Computed values

compound & case & method & remark & result \\
\hline
isolated Br⁰–Xe⁰ atom pair & lowest electronic state found, relative to the separated-atom limit & scalar-relativistic r2SCAN & not checked against measurements & E$_{int}$ at R = 0.3 Å 11009.1 eV; E$_{int}$ at R = 0.35 Å 7516.2 eV; E$_{int}$ at R = 0.4 Å 5207.2 eV; E$_{int}$ at R = 0.45 Å 3685.7 eV; E$_{int}$ at R = 0.5 Å 2703.3 eV; E$_{int}$ at R = 0.6 Å 1564.1 eV \\
an isolated pair of neutral C and Au atoms & lowest electronic state found, relative to the separate atoms & scalar-relativistic Hartree-Fock & not checked against measurements & E$_{int}$ at R = 1.1 Å 28.68 eV; E$_{int}$ at R = 1.2 Å 17.09 eV; E$_{int}$ at R = 1.3 Å 9.987 eV; E$_{int}$ at R = 1.4 Å 5.618 eV; E$_{int}$ at R = 1.5 Å 2.952 eV; E$_{int}$ at R = 1.6 Å 1.321 eV \\
isolated He⁰–Y⁰ atom pair & lowest electronic state found, relative to the separated-atom limit & scalar-relativistic Hartree-Fock & not checked against measurements & E$_{int}$ at R = 1.3 Å 7.971 eV; E$_{int}$ at R = 1.4 Å 5.453 eV; E$_{int}$ at R = 1.5 Å 3.744 eV; E$_{int}$ at R = 1.6 Å 2.599 eV; E$_{int}$ at R = 1.8 Å 1.343 eV; E$_{int}$ at R = 2 Å 0.799 eV \\
an isolated pair of neutral C and In atoms & lowest electronic state found, relative to the separate atoms & scalar-relativistic MP2 & not checked against measurements & E$_{int}$ at R = 0.45 Å 844.4 eV; E$_{int}$ at R = 0.5 Å 631.4 eV; E$_{int}$ at R = 0.6 Å 354.7 eV; E$_{int}$ at R = 0.7 Å 203.9 eV; E$_{int}$ at R = 0.8 Å 121.8 eV; E$_{int}$ at R = 0.9 Å 75.38 eV \\